Simulation summary

Q: What does HSE06 on r²SCAN geometries give for cubic SrTiO₃ (Pm-3m) containing 2.1×10²¹ cm⁻³ substitutional Mo on Ti sites (12.5% site fraction) (without spin-orbit coupling, periodic arrangement of neutral dopant atoms, undoped bulk r2SCAN cell dimensions) (remark: not checked against measurements; its carriers are neither clearly free nor bound)?
A: The calculated second-lowest majority-spin in-gap impurity band, mean energy above the VBM is 2.61 eV, the calculated second-lowest majority-spin in-gap impurity band bottom above the VBM is 2.13 eV, the calculated second-lowest majority-spin in-gap impurity band, top above E_VBM is 2.83 eV, the filling of the second-lowest majority-spin impurity band in the gap is 96 %, the Mo weight of the second-lowest majority-spin in-gap impurity band is 62 % and the weight of the second-lowest majority-spin in-gap impurity band on the atoms neighboring Mo is 16 %.

Q: What does HSE06 on r²SCAN geometries give for α-Ga₂O₃:Ce (R-3c) with Ce_Ga on 6.25% of Ga sites, 2.6×10²¹ cm⁻³ (without spin-orbit coupling, periodic arrangement of neutral dopant atoms, undoped bulk r2SCAN cell dimensions) (remark: not checked against measurements; the valence band edge is ill-defined)?
A: The calculated second-lowest majority-spin in-gap impurity band, mean energy above the VBM is 3.72 eV, the calculated second-lowest majority-spin in-gap impurity band bottom above the VBM is 3.71 eV, the calculated second-lowest majority-spin in-gap impurity band, top above E_VBM is 3.72 eV, the filling of the second-lowest majority-spin impurity band in the gap is 100 %, the Ce weight of the second-lowest majority-spin in-gap impurity band is 98 % and the weight of the second-lowest majority-spin in-gap impurity band on the atoms neighboring Ce is 1 %.

Q: What does LAK on r²SCAN geometries give for manganese-doped In₂O₃ (Ia-3) containing 9.5×10²⁰ cm⁻³ of substitutional Mn_In (3.12% of that sublattice) (periodic neutral impurity centers of point group 2, first coordination shell of 6 O, pristine r2SCAN lattice vectors, non-SOC calculation) (remark: not checked against measurements; another form is close in energy, and other methods may prefer it)?
A: The calculated second-lowest majority-spin in-gap impurity band, mean energy above the VBM is 1.04 eV, the calculated second-lowest majority-spin in-gap impurity band bottom above the VBM is 1.02 eV, the calculated second-lowest majority-spin in-gap impurity band, top above E_VBM is 1.05 eV, the filling of the second-lowest majority-spin impurity band in the gap is 100 %, the Mn weight of the second-lowest majority-spin in-gap impurity band is 50 % and the weight of the second-lowest majority-spin in-gap impurity band on the atoms neighboring Mn is 39 %.

Task: estimate the r²SCAN result for V-doped 4H-SiC (P6₃mc, 3.0×10²¹ cm⁻³, 6.25% of Si sites substituted) (periodic array of neutral dopants, site beside 4 C (quasi-cubic), at the undoped r2SCAN lattice, no spin-orbit coupling) (remark: not checked against measurements).
Answer: calculated second-lowest majority-spin in-gap impurity band, mean energy above the VBM 1.73 eV, calculated second-lowest majority-spin in-gap impurity band bottom above the VBM 1.39 eV, calculated second-lowest majority-spin in-gap impurity band, top above E_VBM 1.90 eV, filling of the second-lowest majority-spin impurity band in the gap 11 %, V weight of the second-lowest majority-spin in-gap impurity band 82 % and weight of the second-lowest majority-spin in-gap impurity band on the atoms neighboring V 6 %